Calculated properties

Q: What does r²SCAN give for an O atom (neighbours Ga at 1.83 Å (which has 4 O), Ga at 1.85 Å (4 O), In at 2.24 Å (5 O); 2.34 Å from the defect) at an O vacancy (charge +2; the missing O was bonded to 2 Ga and 1 Zn; nearest metals Ga at 2.1 Å, Ga at 2.4 Å, Ga at 2.8 Å, Ga at 3.0 Å and Zn at 3.2 Å) in amorphous InGaZnO_x (In/Ga/Zn molar ratio 1/4/1) (remark: not checked against measurements; a learned potential made the glass; without the cell's charged background, about 0.2 eV higher per unit of positive charge; with the core hole its sign may differ)?
A: The ΔEB(O 1s, initial state) with respect to the pristine-film O average is 0.49 eV and the O 1s binding energy shift without final-state effects, relative to the same atom in the absence of the defect is 0.91 eV.

Q: What does r²SCAN give for an O atom (bonded to 1 In and 2 Ga; 3.62 Å from the defect) at an O vacancy holding two H (charge +2; as one H on metal and a hydroxyl; the missing O was bonded to 1 In and 2 Ga; nearest metals Ga at 1.9 Å, In at 2.2 Å, Ga at 2.5 Å, Ga at 2.8 Å and Ga at 3.6 Å) in amorphous In-Ga-O with In:Ga = 1:2 (remark: not checked against measurements; a learned potential made the glass; without the cell's charged background, about 0.2 eV higher per unit of positive charge; with the core hole its sign may differ)?
A: The ΔEB(O 1s, initial state) with respect to the pristine-film O average is 0.14 eV and the O 1s binding energy shift without final-state effects, relative to the same atom in the absence of the defect is 0.16 eV.